{"formula": "BaSn₂O₃", "sg": "No. 15", "case": "(110) slab, 5.0 Å film", "xc": "DFT-PBEsol", "electron affinity [eV]": 2.83}
{"formula": "NbAsSe₅", "case": "2D sheet", "xc": "TM", "density of states within about 0.4 eV of the Fermi level [states/eV per atom]": 0.345}
{"formula": "post-perovskite calcium iridate", "case": "(110) slab, 6.0 Å film", "xc": "GAM", "remark": "doubtful", "work function [eV]": 4.57}
{"formula": "FeCo2PtN", "sg": "P4/mmm", "case": "neutral Fe-on-Pt antisite, 30-atom cell, from the pure elements", "xc": "optPBE-vdW", "remark": "doubtful: it includes the strain energy of another functional's geometry", "formation energy [eV]": 0.34}
{"formula": "KGaSe₂", "sg": "No. 15", "case": "(001) slab, 21.4 Å film", "xc": "HISS", "ionization potential [eV]": 6.21}
{"formula": "Pt₁₂Ni₃Cu", "sg": "No. 123", "case": "silver dopant on a platinum site (AgPt) (site 3 of 5), 4.17% Ag", "xc": "DFT-PBEsol", "remark": "doubtful", "net spin moment of the cell [μB]": 4.887}
{"formula": "MgZrNb₂O₈", "sg": "No. 3", "case": "lutetium dopant on a zirconium site (LuZr), 1 in 4", "xc": "WC", "remark": "doubtful: it includes the strain energy of another functional's geometry", "substitution energy [eV]": 2.26}
{"formula": "TiMn₂S₆", "sg": "No. 164", "case": "neutral sulfur vacancy (VS) (site 2 of 3), 36-atom cell, from the pure elements", "xc": "rVV10", "formation energy [eV]": 1.82}